First-principles data

Calculations on CaRuO3 [Pnma] with r²SCAN yield a 1D u_rms(Ca) at 298 K of 0.080 Å, a 1D u_rms(Ru) at 298 K of 0.051 Å and a 1D u_rms(O) at 298 K of 0.078 Å.
Calculations on BaZrN2 [P4/nmm] with r²SCAN yield a 1D u_rms(Ba) at 298 K of 0.095 Å, a 1D u_rms(Zr) at 298 K of 0.063 Å and a 1D u_rms(N) at 298 K of 0.095 Å.
Calculations on Nb3Ni3C [Fd-3m] with r²SCAN yield a 1D u_rms(Nb) at 298 K of 0.075 Å, a 1D u_rms(Ni) at 298 K of 0.074 Å and a 1D u_rms(C) at 298 K of 0.066 Å.
Calculations on MgGaAlSe4 [I-4] with r2SCAN+rVV10 yield a 1D u_rms(Mg) at 298 K of 0.119 Å, a 1D u_rms(Ga) at 298 K of 0.103 Å, a 1D u_rms(Al) at 298 K of 0.106 Å and a 1D u_rms(Se) at 298 K of 0.106 Å.
With r²SCAN, we obtain for CaMg5As4 [P-3m1] a 1D u_rms(Ca) at 298 K of 0.099 Å, a 1D u_rms(Mg) at 298 K of 0.110 Å and a 1D u_rms(As) at 298 K of 0.091 Å.
With r2SCAN+rVV10, we obtain for BaSb2S4 [P21/c] a 1D u_rms(Ba) at 298 K of 0.120 Å, a 1D u_rms(Sb) at 298 K of 0.118 Å and a 1D u_rms(S) at 298 K of 0.125 Å.
Calculations on CsYCdTe3 [Cmcm] with r2SCAN+rVV10 yield a 1D u_rms(Cs) at 298 K of 0.161 Å, a 1D u_rms(Y) at 298 K of 0.116 Å, a 1D u_rms(Cd) at 298 K of 0.134 Å and a 1D u_rms(Te) at 298 K of 0.119 Å.
With r²SCAN, we obtain for Ta3AlC2 MAX phase a 1D u_rms(Ta) at 298 K of 0.047 Å, a 1D u_rms(Al) at 298 K of 0.077 Å and a 1D u_rms(C) at 298 K of 0.056 Å.
With r²SCAN, we obtain for Sr2PbZrO6 [P21/c] a 1D u_rms(Sr) at 298 K of 0.087 Å, a 1D u_rms(Pb) at 298 K of 0.058 Å, a 1D u_rms(Zr) at 298 K of 0.060 Å and a 1D u_rms(O) at 298 K of 0.092 Å.
Calculations on ZnMnFe4O8 [F-43m] with r2SCAN+U yield a 1D u_rms(Zn) at 298 K of 0.074 Å, a 1D u_rms(Mn) at 298 K of 0.072 Å, a 1D u_rms(Fe) at 298 K of 0.068 Å and a 1D u_rms(O) at 298 K of 0.072 Å.
With r2SCAN+rVV10, we obtain for SrGa2Se4 [Cccm] a 1D u_rms(Sr) at 298 K of 0.118 Å, a 1D u_rms(Ga) at 298 K of 0.105 Å and a 1D u_rms(Se) at 298 K of 0.105 Å.
Calculations on SnGe7Te8 [R3m] with r2SCAN+rVV10 yield a 1D u_rms(Sn) at 298 K of 0.113 Å, a 1D u_rms(Ge) at 298 K of 0.121 Å and a 1D u_rms(Te) at 298 K of 0.106 Å.
With r²SCAN, we obtain for LiPdAlF6 [P-31c] a 1D u_rms(Li) at 298 K of 0.115 Å, a 1D u_rms(Pd) at 298 K of 0.073 Å, a 1D u_rms(Al) at 298 K of 0.075 Å and a 1D u_rms(F) at 298 K of 0.097 Å.
With r²SCAN, we obtain for LiBiF4 [I41/a] a 1D u_rms(Li) at 298 K of 0.123 Å, a 1D u_rms(Bi) at 298 K of 0.095 Å and a 1D u_rms(F) at 298 K of 0.129 Å.
Calculations on AuTaS2 [P-6m2] with r²SCAN yield a 1D u_rms(Au) at 298 K of 0.117 Å, a 1D u_rms(Ta) at 298 K of 0.058 Å and a 1D u_rms(S) at 298 K of 0.068 Å.
Calculations on YAgTeSe [P21] with r2SCAN+rVV10 yield a 1D u_rms(Ag) at 298 K of 0.160 Å, a 1D u_rms(Y) at 298 K of 0.104 Å, a 1D u_rms(Te) at 298 K of 0.106 Å and a 1D u_rms(Se) at 298 K of 0.107 Å.